Computed values

With r2SCAN+rVV10, we obtain for one N2 molecule in Si$_{30}$B$_8$O$_{72}$ model of borosilicate glass with four B for every 15 Si (at one cell's bottleneck, in a ring of 8 Si, 2 B and 10 O atoms, centred 1.86 Å from the nearest atom of the undisturbed glass, closest contact N to O 2.54 Å) (remark: the glass is a bond-switching model) a jump length across the barrier of 5.7 Å, a largest net host-atom displacement for the hop across the barrier of 0.5 Å, a diffusion barrier of that individual hop from its less stable site, with coarser settings of 0.50 eV and an energy barrier for that single jump from its lower-energy side at coarser settings of 0.53 eV.
With r2SCAN+rVV10, we obtain for one Kr atom in amorphous Nb2O5 (at one cell's bottleneck, centred 1.54 Å from the nearest atom of the undisturbed glass, closest contact Kr to O 2.62 Å) (remark: a learned potential made the glass; bonds of the glass change; the gas only turns or shifts at the saddle) a jump length across the barrier of 0.1 Å, a largest net host-atom displacement for the hop across the barrier of 0.5 Å, a diffusion barrier of that individual hop from its less stable site, with coarser settings of 0.93 eV and an energy barrier for that single jump from its lower-energy side at coarser settings of 1.16 eV.
Calculations on one Ar atom in LaAlO$_3$ glass (at one cell's bottleneck, in a ring of 3 Al, 2 La and 5 O atoms, centred 1.95 Å from the nearest atom of the undisturbed glass, closest contact Ar to O 2.56 Å) with r2SCAN+rVV10 (remark: a learned potential made the glass; bonds of the glass change) yield a jump length across the barrier of 3.1 Å, a largest net host-atom displacement for the hop across the barrier of 0.7 Å, a diffusion barrier of that individual hop from its less stable site, with coarser settings of 0.60 eV and an energy barrier for that single jump from its lower-energy side at coarser settings of 0.86 eV.
With r2SCAN+rVV10, we obtain for one Ne atom in amorphous Al2SiO5 (at one cell's bottleneck, in a ring of 2 Al, 3 Si and 5 O atoms, centred 1.62 Å from the nearest atom of the undisturbed glass, closest contact Ne to O 2.20 Å) (remark: a learned potential made the glass) a jump length across the barrier of 5.4 Å, a largest net host-atom displacement for the hop across the barrier of 0.3 Å, a diffusion barrier of that individual hop from its less stable site, with coarser settings of 1.53 eV and an energy barrier for that single jump from its lower-energy side at coarser settings of 1.62 eV.